DFT results

Hf3C2As2 in P-3m1, (0001) surface by r2SCAN → work function 5.17 eV